Calculated properties

| formula | symmetry | system | functional | remark | result |
|---|---|---|---|---|---|
| elementary step SiIOH* + * → OH* + SiI* on tetragonal WSi$_2$(112) with Si termination | - | - | optB88-vdW//rev-vdW-DF2 | the same calculation in rev-vdW-DF2 missed its lab check | activation barrier relative to the adsorbed reactant 0.43 eV |
| Cl⁺ fragment ion production via e⁻ + InCl$_2$(OCH$_2$CF$_3$) → InCl(OCH$_2$CF$_3$) + Cl⁺ + 2e⁻ in the gas phase | - | - | ωB97M-V//ωB97X-D3(BJ) | not checked against measurements | thermodynamic energy threshold E$_{thr}$ at 0 K 16.77 eV |
| CuAl$_2$ | I4/mcm | interstitial-interstitial C–O complex, 96-site supercell of the θ phase, d(C–O) = 3.50 Å, 1 host atom adjacent to both, CN(C–Al) = 5, CN(O–Al) = 4 | DFT-r2SCAN | not checked against measurements | pair binding energy (positive when binding is favorable) 0.120 eV |
| substitutional defect Cu_Se in an unsupported 2H-MoSe$_2$ sheet one monolayer thick | - | - | DFT-HSE06 | such sites, shapes and spins missed their lab check | M$_{tot}$ (spin only, q = +1) 0.0 μ_B; shortest Cu–Mo bond length, charge state +1 2.66 angstrom; q$_{Bader}$(Cu), charge state +1 0.10 e; M$_{tot}$ (spin only, q = 0) 1 μ_B; shortest Cu–Mo bond length, charge state 0 2.63 angstrom; q$_{Bader}$(Cu), charge state 0 0.07 e |